Computed values

| compound | space group | system | functional | remark | electron affinity [eV] |
|---|---|---|---|---|---|
| BaFe2Se4 | I4/m, no. 87 | (101) facet, thickness t = 8.6 Å | TASK | not the ground state; doubtful | 4.75 |